DFT results

r2SCAN+U+rVV10 predicts that Fe₃O₂Br₅ (space group Cm) has a magnetization M of 0.00 Bohr magnetons per atom.